DFT results

Q: What does DFT (PBEsol) give for NbRhPtZn [I-4m2]?
A: The V/N is 14.6 Å³ per atom.

Task: estimate the rev-vdW-DF2 result for Au2 Sn2 Sr1 [I4/mmm].
Answer: V/N 26.3 Å³ per atom

Task: estimate the DFT (PBEsol) result for ordered WIn0.5Ga0.5O4 [Imm2] (under 6 GPa pressure).
Answer: V/N 11.0 Å³ per atom

Task: estimate the DFT (PBEsol) result for Co2 Ge2 Zr1 [I4/mmm].
Answer: V/N 14.2 Å³ per atom

Task: estimate the MACE-MPA-0 (machine-learned potential) result for lithium niobate-type ZnGeO3.
Answer: V/N 9.9 Å³ per atom

Task: estimate the optPBE-vdW result for Co4 Mo1 [I4/m].
Answer: V/N 11.6 Å³ per atom

Task: estimate the r2SCAN meta-GGA result for Na3AsS4 [Pmn21].
Answer: V/N 27.0 Å³ per atom

Task: estimate the r2SCAN meta-GGA result for As4 Ba3 P2 Sr3 [P-62m].
Answer: V/N 32.8 Å³ per atom